Calculated properties

Rb<sub>8</sub>SnGeS<sub>8</sub> (F-43m) (+1.5% [001] uniaxial strain) was studied in GGA-PBEsol, where its E<sub>strained</sub> − E<sub>unstrained</sub> equals 0.488 meV per atom and its applied uniaxial stress (σ > 0 for tension) equals 0.346 GPa. Within LDA, MgBrI (P3m1) (under uniaxial strain of +1.6% in the [11-20] direction, other dimensions fixed) is found to have an E<sub>strained</sub> − E<sub>unstrained</sub> of 1.108 meV per atom and an applied uniaxial stress (σ > 0 for tension) of 0.874 GPa. Within PET-MAD-S 1.6 (machine-learned potential), cubic cesium hexafluoroaluminate (Fm-3m) (-0.5% [110] uniaxial strain) is found to have an E<sub>strained</sub> − E<sub>unstrained</sub> of 0.040 meV per atom and an applied uniaxial stress (σ > 0 for tension) of -0.128 GPa. 10H-SiC (P3m1) (+3.6% uniaxial strain along [1-100], other dimensions held) was studied in PET-MAD-S 1.6 (machine-learned potential), where its E<sub>strained</sub> − E<sub>unstrained</sub> equals 18.58 meV per atom and its applied uniaxial stress (σ > 0 for tension) equals 15.56 GPa. Within GGA-PBEsol, AuScSe<sub>2</sub> (P3m1) (-1.2% (11-20) biaxial strain) is found to have an E<sub>strained</sub> − E<sub>unstrained</sub> of 0.821 meV per atom and a mean in-plane normal stress in the tension-positive convention of -0.418 GPa. Cu<sub>2</sub>InGaO<sub>4</sub> (Pmma) (+1.5% [001] uniaxial strain) was studied in GGA-PBE, where its E<sub>strained</sub> − E<sub>unstrained</sub> equals 1.310 meV per atom and its applied uniaxial stress (σ > 0 for tension) equals 2.278 GPa. ZrTiO<sub>4</sub> (zirconium titanate) (I-4m2) (+2% (001) biaxial strain) was studied in rigid-ion Morse (force field), where its E<sub>strained</sub> − E<sub>unstrained</sub> equals 12.58 meV per atom and its mean in-plane normal stress in the tension-positive convention equals 7.619 GPa. w-BN (P63mc) (+1.5% uniaxial strain along [0001]) was studied in MACE-MPA-0 (machine-learned potential), where its E<sub>strained</sub> − E<sub>unstrained</sub> equals 3.730 meV per atom and its applied uniaxial stress (σ > 0 for tension) equals 13.30 GPa. ZrBr<sub>3</sub> (zirconium tribromide) (P6<sub>3</sub>/mcm) ((11-20) biaxial strain, ε<sub>∥</sub> = +2.4%, ε<sub>⊥</sub> = 0) was studied in r2SCAN+D3(BJ), where its E<sub>strained</sub> − E<sub>unstrained</sub> equals 5.524 meV per atom and its mean in-plane normal stress in the tension-positive convention equals 1.228 GPa. Ge<sub>4</sub>N<sub>4</sub>OS (Cm) (under uniaxial strain of +2% in the [010] direction, other dimensions fixed) was studied in LDA, where its E<sub>strained</sub> − E<sub>unstrained</sub> equals 2.942 meV per atom and its applied uniaxial stress (σ > 0 for tension) equals 3.612 GPa. TiCo<sub>2</sub>Ta (P4/mmm) (strained +1.2% in shear between [001] and [110]) was studied in SevenNet-0 (machine-learned potential) (remark: doubtful: it relaxed to a cell whose proportions differ from the given one's by over 8%), where its E<sub>strained</sub> − E<sub>unstrained</sub> equals 0.257 meV per atom and its tangential stress equals 0.493 GPa. Within GGA-PBEsol, LaYGa<sub>2</sub>O<sub>6</sub> (R32) (+2% [0001] uniaxial strain) is found to have an E<sub>strained</sub> − E<sub>unstrained</sub> of 3.245 meV per atom and an applied uniaxial stress (σ > 0 for tension) of 4.767 GPa.